{"compound": "Hf4Se3STe4", "system": "sheet", "method": "DFT (PBE)", "remark": "doubtful: the cell and its end members may not have kept one structure", "alloy formation energy referenced to the corresponding HfSeTe and HfSTe sheets [meV atom⁻¹]": -1.088}